DFT results

When Sb2Te3 (space group C2/c) is calculated with PBE+D3(BJ), the shortest distance from Sb to another atom is 2.948 Å.